With optB88-vdW//rev-vdW-DF2, we obtain for the reaction CH4* → CH3* + H* on Al-terminated RuAl(100) precovered with 5.6 CH3 per nm² (1.07 nm² of surface per periodic cell) (remark: the same calculation in rev-vdW-DF2 missed its lab check on clean surfaces' barriers) an activation energy (E$_{a}$) relative to the adsorbed reactant state of 1.57 eV, a transition-state level on the energy profile, with the gas-phase reactant as zero of 1.36 eV and a transition-state destabilization relative to the clean surface, both energies referenced to the gas (positive = less stable) of -0.05 eV.